Within DFT (r2SCAN), Mg substituting for Y in YHOS (P21/m) (1 in 8) is found to have a substitution energy of 4.63 eV. Within hybrid DFT (HSE06), PdGe3P2 (P1) is found to have a computed band-gap energy of 0.00 eV.